First-principles data

Al2TiSr3O9 (space group P-3m1), +1% biaxial strain in the (0001) plane, other dimensions held | GGA-PBEsol | DOS within ~0.4 eV of EF 0.568 states/eV per atom | elastic strain energy 2.778 meV/atom | direction-averaged in-plane stress σip (positive for tension) 3.849 GPa
MnMoNbTa (space group Imm2) | LDA | DOS within ~0.4 eV of EF 0.668 states/eV per atom
Zn6InMg3Ca2 (space group I4mm) | GGA-PBEsol | DOS within ~0.4 eV of EF 0.365 states/eV per atom | frequency of the highest optical mode at Γ in the computed cell 238.9 cm⁻¹
TiMo3S6Te2 (space group P3m1), +1.5% biaxial strain in the (0001) plane | r²SCAN+D3(BJ) | DOS within ~0.4 eV of EF 0.196 states/eV per atom | elastic strain energy 6.312 meV/atom | direction-averaged in-plane stress σip (positive for tension) 3.268 GPa
Sr7CaN4 (space group R3m) | r²SCAN | DOS within ~0.4 eV of EF 0.287 states/eV per atom
Co9Al2Ga (space group Immm) | HSE06 (remark: doubtful: the cell isn't fully relaxed) | DOS within ~0.4 eV of EF 0.340 states/eV per atom | spin polarization near EF -29.88 % | highest spin moment of any atom 2.293 μB | mixing enthalpy with respect to Fm-3m Co3Al and Fm-3m Co3Ga 1.129 meV/atom
Bi4Sc7Zr (space group I-42m) | WC | DOS within ~0.4 eV of EF 0.919 states/eV per atom
Cd3MgGe8 (space group R-3m) | HSE06 | DOS within ~0.4 eV of EF 0.229 states/eV per atom | frequency of the highest optical mode at Γ in the computed cell 263.4 cm⁻¹ | mixing enthalpy with respect to R-3m MgGe2 and R-3m CdGe2 8.909 meV/atom
TaSrO3 (space group P4/mbm) | GGA-PBEsol | DOS within ~0.4 eV of EF 0.233 states/eV per atom | Voigt–Reuss–Hill shear modulus 85.73 GPa | aggregate Young's modulus Y (VRH) 222.7 GPa | elastic stiffness coefficient c11 263.7 GPa | elastic stiffness coefficient c12 144.0 GPa | elastic stiffness coefficient c13 110.8 GPa
AgAl (space group P4/nmm) | AM05 | DOS within ~0.4 eV of EF 0.240 states/eV per atom
Mo3SnSe8 (space group R-3) | HSE06 | DOS within ~0.4 eV of EF 0.208 states/eV per atom | spin polarization near EF -0.47 % | highest spin moment of any atom 1.906 μB
Fe4RuIrAl6 (space group I4/mmm) | HSE06 | DOS within ~0.4 eV of EF 0.294 states/eV per atom | spin polarization near EF -32.00 % | highest spin moment of any atom 2.756 μB
IrTi (space group Cmmm) | rMS-RPBEl | DOS within ~0.4 eV of EF 0.672 states/eV per atom
Ni5Co (space group P2/m) | HSE06 | DOS within ~0.4 eV of EF 0.342 states/eV per atom | spin polarization near EF -36.68 % | highest spin moment of any atom 2.155 μB
Mo2W (space group Fmmm) | HSEsol+SOC | DOS within ~0.4 eV of EF 0.408 states/eV per atom
La3TlIn (space group Imm2) | rev-vdW-DF2 | DOS within ~0.4 eV of EF 1.087 states/eV per atom | mixing enthalpy with respect to Immm La3In2 and Immm La3Tl2 0.599 meV/atom
GaMoSb (space group I4mm) | SG4 | DOS within ~0.4 eV of EF 0.254 states/eV per atom
ZrYN2 (space group C2/m) | HSE06 | DOS within ~0.4 eV of EF 0.210 states/eV per atom | frequency of the highest optical mode at Γ in the computed cell 551.6 cm⁻¹
K3RbN4F2 (space group Cm) | AM05 | DOS within ~0.4 eV of EF 0.399 states/eV per atom
Ir10NiAg (space group I4/mmm) | r²SCAN+rVV10 | DOS within ~0.4 eV of EF 0.954 states/eV per atom
In4ScLuS8 (space group C2/m) | r²SCAN+SOC | DOS within ~0.4 eV of EF 0.380 states/eV per atom
RuFe2Nb9 (space group C2/m), -1% biaxial strain in the (001) plane | GGA-PBEsol | DOS within ~0.4 eV of EF 0.797 states/eV per atom | elastic strain energy 3.112 meV/atom | direction-averaged in-plane stress σip (positive for tension) -3.171 GPa
Pd3Al (space group R-3m) | r²SCAN+rVV10 | DOS within ~0.4 eV of EF 0.702 states/eV per atom
AgSe (space group C2/m) | HISS (remark: doubtful: it relaxed to a cell whose proportions differ from the given one's by over 8%) | DOS within ~0.4 eV of EF 0.167 states/eV per atom